Calculated properties

We ran transition-state theory on rev-vdW-DF2//r2SCAN+rVV10 on the reaction Hf(OtBu)4 → C16H35HfO4* + H* (by C-H scission; Hf(OtBu)4 = tetrakis(tert-butoxo)hafnium) at a full inhibitor layer of butanal (bound by butanal → C4H7O* + ½ H2; 3.8 per nm²), less one molecule per cell, on bare (0001) face of ruthenium (A = 1.57 nm², P = 10 Pa) (remark: not checked against measurements; with estimated vibrations) and found that its Arrhenius Ea of the reaction from the adsorbed state at 250 °C is 0.81 eV, its log10 of the rate constant from the adsorbed state in s⁻¹ at 250 °C is 3.6, its log10 of the reverse rate constant in s⁻¹ at 250 °C is 6.7 and its log10 of the reaction probability at 250 °C is -8.7. When the reaction C6H6N* + H2 → aniline + H* at a full inhibitor layer of aniline (bound by aniline + OH* → C6H6N* + H2O; 4.2 per nm²) on amorphous HfO2 with 6.7 OH per nm² (1.19 nm² cell, gas at 10 Pa) is calculated with transition-state theory on rev-vdW-DF2//r2SCAN+rVV10 (remark: r2SCAN+rVV10 missed its lab check on layers' densities and losses; a lower path may exist; one patch of a glass that a learned potential made), the Arrhenius Ea of the reaction from the adsorbed state at 250 °C is 0.97 eV, the log10 of the rate constant from the adsorbed state in s⁻¹ at 250 °C is 2.4, the log10 of the reverse rate constant in s⁻¹ at 250 °C is 12.9 and the log10 of the reaction probability at 250 °C is -12.9.